LuMoO4F (#2)
functional: PET-MAD-S 1.6 (machine-learned potential)
bulk elastic modulus: 51 GPa

Pt7Al (#225)
functional: PET-MAD-S 1.6 (machine-learned potential)
bulk elastic modulus: 225 GPa

CaZrPd2 (#123)
functional: HSE06 hybrid DFT
bulk elastic modulus: 80 GPa

Na2YCuI5Br (#1)
functional: PET-OMat-S (machine-learned potential)
bulk elastic modulus: 11 GPa